We ran PBEsol on HSE06 geometries on a gallium monovacancy paired with a fluorine-on-oxygen substitution in β-Ga2O3 (charge -1, spin 1/2, on the Ga site with 4 O at a mean 1.84 Å and the O site with 3 Ga at a mean 1.91 Å, about Cs symmetry, nucleus: Ga with 6 O at 1.91 to 2.09 Å, 1.97 Å from the atom with the most spin, mean of 2 alike) (remark: the isotropic part lacks core polarization) and found that its gallium-69 contact hyperfine constant is -91.5 MHz and its b(⁶⁹Ga) (axial hf term, A∥ = a + 2b) is -0.43 MHz.

When Ge-O bond breaking by acid hydrolysis (H3O⁺, aqueous) in the GeCl(OH)2-OGeH3 cluster model of GeO2 (3 extra explicit H2O, [etchant] = 1 M, associative pathway) is calculated with PBE0-D3(BJ)/SMD//B3LYP-D4 (remark: this method missed its lab check), the Gibbs free energy of association of the separated reactants into the reactant complex at 25 °C is 22.2 kJ mol⁻¹, the ΔG at 25 °C from the separated reactants to the first transition state (Ge–O bond formation with hydrogen transfer) is 47.1 kJ mol⁻¹, the free energy of intermediate 1 (adduct) at 25 °C with respect to the separated reactants is 37.8 kJ mol⁻¹, the ΔG(separated reactants → TS2) at 25 °C (H transfer) is 38.7 kJ mol⁻¹, the ΔG(IM2) relative to isolated reactants (adduct, T = 25 °C) is 38.2 kJ mol⁻¹ and the Gibbs energy ΔG of the Ge–O bond-breaking transition state TS3 at 25 °C referenced to infinitely separated reactants is 51.7 kJ mol⁻¹.

When CH2F2 adsorbed on α-quartz SiO2(0001) with 9.7 geminal silanols per nm² (coverage 0.70 per nm², intact) is calculated with rev-vdW-DF2//r2SCAN+rVV10 (remark: the same calculation in r2SCAN+rVV10 missed its lab check), the adsorption energy, defined as E(adsorbate/surface) − E(surface) − E(free adsorbate) is -0.20 eV.

We ran r2SCAN+rVV10 on polar orthorhombic (Pca2_1) ZrO2, Sn on 6.25% of cation sites, uncompensated O vacancies on 1.56% of O sites (zero stress, single Zr30Sn2O63 SQS, single domain, axis 1 ∥ long axis, axis 3 ∥ P (fluorite reference)) (remark: not checked against measurements) and found that its piezoelectric charge constant d33 is -2.4 pm/V, its piezoelectric charge constant d31 is -4.2 pm/V, its piezoelectric charge constant d32 is -3.7 pm/V, its piezoelectric charge constant d15 is -4.4 pm/V, its piezoelectric charge constant d24 is 8.0 pm/V and its effective piezoelectric coefficient d33,f of a clamped film along c is -4.70 pm/V.